{"formula": "Al4Ba7Ge9", "sg": "Fmm2", "case": "r2SCAN-relaxed structure, c < a < b", "xc": "PBEsol + Boltzmann transport with a constant mean free path", "remark": "not checked against measurements", "transverse Lorentz-force magnetoresistance Δρ/ρ (mean over three axes, B × MFP = 100 T nm) [%]": 3.5, "transverse Lorentz-force magnetoresistance Δρ/ρ (mean over three axes, B × MFP = 1000 T nm) [%]": 110, "ordinary (orbital) longitudinal magnetoresistance averaged over three axes at a field–mean-free-path product of 100 T nm [%]": 1.2, "ordinary (orbital) longitudinal magnetoresistance averaged over three axes at a field–mean-free-path product of 1000 T nm [%]": 18}
{"formula": "L12 Ir3Zr", "case": "structure optimized with r2SCAN", "xc": "r2SCAN + SOC + Boltzmann transport with a constant mean free path", "remark": "not checked against measurements", "transverse Lorentz-force magnetoresistance Δρ/ρ (mean over three axes, B × MFP = 100 T nm) [%]": 0.54, "transverse Lorentz-force magnetoresistance Δρ/ρ (mean over three axes, B × MFP = 1000 T nm) [%]": 25, "ordinary (orbital) longitudinal magnetoresistance averaged over three axes at a field–mean-free-path product of 100 T nm [%]": 0.23, "ordinary (orbital) longitudinal magnetoresistance averaged over three axes at a field–mean-free-path product of 1000 T nm [%]": 5.7}
{"formula": "LaRh", "sg": "Cmcm", "case": "r2SCAN-relaxed structure, a < c < b", "xc": "r2SCAN + Boltzmann transport with a constant mean free path", "remark": "not checked against measurements", "transverse Lorentz-force magnetoresistance Δρ/ρ (mean over three axes, B × MFP = 100 T nm) [%]": 2.4, "transverse Lorentz-force magnetoresistance Δρ/ρ (mean over three axes, B × MFP = 1000 T nm) [%]": 72, "ordinary (orbital) longitudinal magnetoresistance averaged over three axes at a field–mean-free-path product of 100 T nm [%]": 1.0, "ordinary (orbital) longitudinal magnetoresistance averaged over three axes at a field–mean-free-path product of 1000 T nm [%]": 24}
{"formula": "TiPdGe", "sg": "Pnma", "case": "r2SCAN structure, axes b < a < c", "xc": "r2SCAN + SOC + Boltzmann transport with a constant mean free path", "remark": "not checked against measurements; its Fermi surface is small, so slight doping could change this greatly", "transverse Lorentz-force magnetoresistance Δρ/ρ (mean over three axes, B × MFP = 100 T nm) [%]": 6.2, "transverse Lorentz-force magnetoresistance Δρ/ρ (mean over three axes, B × MFP = 1000 T nm) [%]": 210, "ordinary (orbital) longitudinal magnetoresistance averaged over three axes at a field–mean-free-path product of 100 T nm [%]": 0.84, "ordinary (orbital) longitudinal magnetoresistance averaged over three axes at a field–mean-free-path product of 1000 T nm [%]": 12}
{"formula": "HfRh", "sg": "Pm-3m", "case": "r2SCAN structure", "xc": "LAK + Boltzmann transport with a constant mean free path", "remark": "not checked against measurements; the lattice has imaginary phonons at 295 K in one or more functionals", "transverse Lorentz-force magnetoresistance Δρ/ρ (mean over three axes, B × MFP = 100 T nm) [%]": 0.73, "transverse Lorentz-force magnetoresistance Δρ/ρ (mean over three axes, B × MFP = 1000 T nm) [%]": 21, "ordinary (orbital) longitudinal magnetoresistance averaged over three axes at a field–mean-free-path product of 100 T nm [%]": 0.37, "ordinary (orbital) longitudinal magnetoresistance averaged over three axes at a field–mean-free-path product of 1000 T nm [%]": 9.7}
{"formula": "Lu5Sn3", "sg": "P6_3/mcm", "case": "structure optimized with r2SCAN", "xc": "HSE06 + Boltzmann transport with a constant mean free path", "remark": "not checked against measurements", "transverse Lorentz-force magnetoresistance Δρ/ρ (mean over three axes, B × MFP = 100 T nm) [%]": 2.9, "transverse Lorentz-force magnetoresistance Δρ/ρ (mean over three axes, B × MFP = 1000 T nm) [%]": 60, "ordinary (orbital) longitudinal magnetoresistance averaged over three axes at a field–mean-free-path product of 100 T nm [%]": 1.3, "ordinary (orbital) longitudinal magnetoresistance averaged over three axes at a field–mean-free-path product of 1000 T nm [%]": 21}
{"formula": "BaIn4Ir", "sg": "Pmma", "case": "structure optimized with r2SCAN, axes chosen so that a > c > b", "xc": "HSE06 + Boltzmann transport with a constant mean free path", "remark": "not checked against measurements", "transverse Lorentz-force magnetoresistance Δρ/ρ (mean over three axes, B × MFP = 100 T nm) [%]": 2.1, "transverse Lorentz-force magnetoresistance Δρ/ρ (mean over three axes, B × MFP = 1000 T nm) [%]": 61, "ordinary (orbital) longitudinal magnetoresistance averaged over three axes at a field–mean-free-path product of 100 T nm [%]": 0.52, "ordinary (orbital) longitudinal magnetoresistance averaged over three axes at a field–mean-free-path product of 1000 T nm [%]": 9.9}
{"formula": "TiP-type ZrAs", "sg": "P63/mmc", "case": "r2SCAN structure", "xc": "LAK + Boltzmann transport with a constant mean free path", "remark": "not checked against measurements", "transverse Lorentz-force magnetoresistance Δρ/ρ (mean over three axes, B × MFP = 100 T nm) [%]": 4.0, "transverse Lorentz-force magnetoresistance Δρ/ρ (mean over three axes, B × MFP = 1000 T nm) [%]": 98, "ordinary (orbital) longitudinal magnetoresistance averaged over three axes at a field–mean-free-path product of 100 T nm [%]": 2.1, "ordinary (orbital) longitudinal magnetoresistance averaged over three axes at a field–mean-free-path product of 1000 T nm [%]": 33}
{"formula": "CuHf5Pb3", "sg": "P6_3/mcm", "case": "structure optimized with r2SCAN", "xc": "PBEsol + Boltzmann transport with a constant mean free path", "remark": "not checked against measurements", "transverse Lorentz-force magnetoresistance Δρ/ρ (mean over three axes, B × MFP = 100 T nm) [%]": 4.2, "transverse Lorentz-force magnetoresistance Δρ/ρ (mean over three axes, B × MFP = 1000 T nm) [%]": 68, "ordinary (orbital) longitudinal magnetoresistance averaged over three axes at a field–mean-free-path product of 100 T nm [%]": 2.4, "ordinary (orbital) longitudinal magnetoresistance averaged over three axes at a field–mean-free-path product of 1000 T nm [%]": 31}
{"formula": "BNi4Y", "sg": "P6/mmm", "case": "structure optimized with r2SCAN", "xc": "r2SCAN + SOC + Boltzmann transport with a constant mean free path", "remark": "not checked against measurements", "transverse Lorentz-force magnetoresistance Δρ/ρ (mean over three axes, B × MFP = 100 T nm) [%]": 2.7, "transverse Lorentz-force magnetoresistance Δρ/ρ (mean over three axes, B × MFP = 1000 T nm) [%]": 55, "ordinary (orbital) longitudinal magnetoresistance averaged over three axes at a field–mean-free-path product of 100 T nm [%]": 1.4, "ordinary (orbital) longitudinal magnetoresistance averaged over three axes at a field–mean-free-path product of 1000 T nm [%]": 27}
{"formula": "rock-salt LaSb", "sg": "Fm-3m", "case": "r2SCAN structure", "xc": "HSE06 + Boltzmann transport with a constant mean free path", "remark": "not checked against measurements; without dispersion, so weakly bound layers or chains may lie too far apart; its Fermi surface is small, so slight doping could change this greatly", "transverse Lorentz-force magnetoresistance Δρ/ρ (mean over three axes, B × MFP = 100 T nm) [%]": 5.9, "transverse Lorentz-force magnetoresistance Δρ/ρ (mean over three axes, B × MFP = 1000 T nm) [%]": 220, "ordinary (orbital) longitudinal magnetoresistance averaged over three axes at a field–mean-free-path product of 100 T nm [%]": 0.59, "ordinary (orbital) longitudinal magnetoresistance averaged over three axes at a field–mean-free-path product of 1000 T nm [%]": 3.0}
{"formula": "rock-salt CNb", "case": "structure optimized with r2SCAN", "xc": "r2SCAN + SOC + Boltzmann transport with a constant mean free path", "remark": "not checked against measurements", "transverse Lorentz-force magnetoresistance Δρ/ρ (mean over three axes, B × MFP = 100 T nm) [%]": 0.26, "transverse Lorentz-force magnetoresistance Δρ/ρ (mean over three axes, B × MFP = 1000 T nm) [%]": 11, "ordinary (orbital) longitudinal magnetoresistance averaged over three axes at a field–mean-free-path product of 100 T nm [%]": 0.090, "ordinary (orbital) longitudinal magnetoresistance averaged over three axes at a field–mean-free-path product of 1000 T nm [%]": 3.0}
{"formula": "CrB-type SiSr", "case": "r2SCAN-relaxed structure, c < a < b", "xc": "r2SCAN + Boltzmann transport with a constant mean free path", "remark": "not checked against measurements", "transverse Lorentz-force magnetoresistance Δρ/ρ (mean over three axes, B × MFP = 100 T nm) [%]": 1.1, "transverse Lorentz-force magnetoresistance Δρ/ρ (mean over three axes, B × MFP = 1000 T nm) [%]": 57, "ordinary (orbital) longitudinal magnetoresistance averaged over three axes at a field–mean-free-path product of 100 T nm [%]": 0.30, "ordinary (orbital) longitudinal magnetoresistance averaged over three axes at a field–mean-free-path product of 1000 T nm [%]": 7.8}
{"formula": "Mo2S2Sb", "sg": "P2_1/m", "case": "r²SCAN geometry, b < a < c setting", "xc": "r2SCAN + Boltzmann transport with a constant mean free path", "remark": "not checked against measurements", "transverse Lorentz-force magnetoresistance Δρ/ρ (mean over three axes, B × MFP = 100 T nm) [%]": 0.77, "transverse Lorentz-force magnetoresistance Δρ/ρ (mean over three axes, B × MFP = 1000 T nm) [%]": 31, "ordinary (orbital) longitudinal magnetoresistance averaged over three axes at a field–mean-free-path product of 100 T nm [%]": 0.44, "ordinary (orbital) longitudinal magnetoresistance averaged over three axes at a field–mean-free-path product of 1000 T nm [%]": 15}
{"formula": "Nb2GaC MAX phase", "sg": "P63/mmc", "case": "r2SCAN structure", "xc": "HSE06 + Boltzmann transport with a constant mean free path", "remark": "not checked against measurements", "transverse Lorentz-force magnetoresistance Δρ/ρ (mean over three axes, B × MFP = 100 T nm) [%]": 0.97, "transverse Lorentz-force magnetoresistance Δρ/ρ (mean over three axes, B × MFP = 1000 T nm) [%]": 26, "ordinary (orbital) longitudinal magnetoresistance averaged over three axes at a field–mean-free-path product of 100 T nm [%]": 0.51, "ordinary (orbital) longitudinal magnetoresistance averaged over three axes at a field–mean-free-path product of 1000 T nm [%]": 12}
{"formula": "Bi9I2", "sg": "P2_1/m", "case": "r²SCAN geometry, b < a < c setting", "xc": "r2SCAN + Boltzmann transport with a constant mean free path", "remark": "not checked against measurements; without dispersion, so weakly bound layers or chains may lie too far apart", "transverse Lorentz-force magnetoresistance Δρ/ρ (mean over three axes, B × MFP = 100 T nm) [%]": 4.1, "transverse Lorentz-force magnetoresistance Δρ/ρ (mean over three axes, B × MFP = 1000 T nm) [%]": 100, "ordinary (orbital) longitudinal magnetoresistance averaged over three axes at a field–mean-free-path product of 100 T nm [%]": 2.4, "ordinary (orbital) longitudinal magnetoresistance averaged over three axes at a field–mean-free-path product of 1000 T nm [%]": 43}
{"formula": "CsCl-type LaTl", "sg": "Pm-3m", "case": "structure optimized with r2SCAN", "xc": "r2SCAN + Boltzmann transport with a constant mean free path", "remark": "not checked against measurements", "transverse Lorentz-force magnetoresistance Δρ/ρ (mean over three axes, B × MFP = 100 T nm) [%]": 0.94, "transverse Lorentz-force magnetoresistance Δρ/ρ (mean over three axes, B × MFP = 1000 T nm) [%]": 31, "ordinary (orbital) longitudinal magnetoresistance averaged over three axes at a field–mean-free-path product of 100 T nm [%]": 0.35, "ordinary (orbital) longitudinal magnetoresistance averaged over three axes at a field–mean-free-path product of 1000 T nm [%]": 8.3}
{"formula": "Heusler LiAg2In", "sg": "Fm-3m", "case": "r2SCAN structure", "xc": "PBEsol + Boltzmann transport with a constant mean free path", "remark": "not checked against measurements", "transverse Lorentz-force magnetoresistance Δρ/ρ (mean over three axes, B × MFP = 100 T nm) [%]": 0.80, "transverse Lorentz-force magnetoresistance Δρ/ρ (mean over three axes, B × MFP = 1000 T nm) [%]": 21, "ordinary (orbital) longitudinal magnetoresistance averaged over three axes at a field–mean-free-path product of 100 T nm [%]": 0.30, "ordinary (orbital) longitudinal magnetoresistance averaged over three axes at a field–mean-free-path product of 1000 T nm [%]": 9.6}
{"formula": "Rh3W", "sg": "P6_3/mmc", "case": "structure optimized with r2SCAN", "xc": "r2SCAN + Boltzmann transport with a constant mean free path", "remark": "not checked against measurements", "transverse Lorentz-force magnetoresistance Δρ/ρ (mean over three axes, B × MFP = 100 T nm) [%]": 1.3, "transverse Lorentz-force magnetoresistance Δρ/ρ (mean over three axes, B × MFP = 1000 T nm) [%]": 37, "ordinary (orbital) longitudinal magnetoresistance averaged over three axes at a field–mean-free-path product of 100 T nm [%]": 0.39, "ordinary (orbital) longitudinal magnetoresistance averaged over three axes at a field–mean-free-path product of 1000 T nm [%]": 7.5}
{"formula": "GaLaMg", "sg": "P-62m", "case": "structure optimized with r2SCAN", "xc": "HSE06 + Boltzmann transport with a constant mean free path", "remark": "not checked against measurements; its Fermi surface is small, so slight doping could change this greatly", "transverse Lorentz-force magnetoresistance Δρ/ρ (mean over three axes, B × MFP = 100 T nm) [%]": 5.5, "transverse Lorentz-force magnetoresistance Δρ/ρ (mean over three axes, B × MFP = 1000 T nm) [%]": 220, "ordinary (orbital) longitudinal magnetoresistance averaged over three axes at a field–mean-free-path product of 100 T nm [%]": 1.6, "ordinary (orbital) longitudinal magnetoresistance averaged over three axes at a field–mean-free-path product of 1000 T nm [%]": 18}
{"formula": "CuLuSn", "sg": "P6_3/mmc", "case": "structure optimized with r2SCAN", "xc": "r2SCAN + Boltzmann transport with a constant mean free path", "remark": "not checked against measurements", "transverse Lorentz-force magnetoresistance Δρ/ρ (mean over three axes, B × MFP = 100 T nm) [%]": 1.2, "transverse Lorentz-force magnetoresistance Δρ/ρ (mean over three axes, B × MFP = 1000 T nm) [%]": 43, "ordinary (orbital) longitudinal magnetoresistance averaged over three axes at a field–mean-free-path product of 100 T nm [%]": 0.32, "ordinary (orbital) longitudinal magnetoresistance averaged over three axes at a field–mean-free-path product of 1000 T nm [%]": 6.9}
{"formula": "Pt2Sn3", "sg": "P6_3/mmc", "case": "structure optimized with r2SCAN", "xc": "LAK + Boltzmann transport with a constant mean free path", "remark": "not checked against measurements", "transverse Lorentz-force magnetoresistance Δρ/ρ (mean over three axes, B × MFP = 100 T nm) [%]": 1.4, "transverse Lorentz-force magnetoresistance Δρ/ρ (mean over three axes, B × MFP = 1000 T nm) [%]": 40, "ordinary (orbital) longitudinal magnetoresistance averaged over three axes at a field–mean-free-path product of 100 T nm [%]": 0.53, "ordinary (orbital) longitudinal magnetoresistance averaged over three axes at a field–mean-free-path product of 1000 T nm [%]": 8.3}
{"formula": "ScNi", "sg": "Pm-3m", "case": "r2SCAN structure", "xc": "HSE06 + Boltzmann transport with a constant mean free path", "remark": "not checked against measurements", "transverse Lorentz-force magnetoresistance Δρ/ρ (mean over three axes, B × MFP = 100 T nm) [%]": 0.39, "transverse Lorentz-force magnetoresistance Δρ/ρ (mean over three axes, B × MFP = 1000 T nm) [%]": 13, "ordinary (orbital) longitudinal magnetoresistance averaged over three axes at a field–mean-free-path product of 100 T nm [%]": 0.28, "ordinary (orbital) longitudinal magnetoresistance averaged over three axes at a field–mean-free-path product of 1000 T nm [%]": 8.3}
{"formula": "AuSiY", "sg": "P6_3/mmc", "case": "structure optimized with r2SCAN", "xc": "r2SCAN + SOC + Boltzmann transport with a constant mean free path", "remark": "not checked against measurements", "transverse Lorentz-force magnetoresistance Δρ/ρ (mean over three axes, B × MFP = 100 T nm) [%]": 1.5, "transverse Lorentz-force magnetoresistance Δρ/ρ (mean over three axes, B × MFP = 1000 T nm) [%]": 43, "ordinary (orbital) longitudinal magnetoresistance averaged over three axes at a field–mean-free-path product of 100 T nm [%]": 0.35, "ordinary (orbital) longitudinal magnetoresistance averaged over three axes at a field–mean-free-path product of 1000 T nm [%]": 8.3}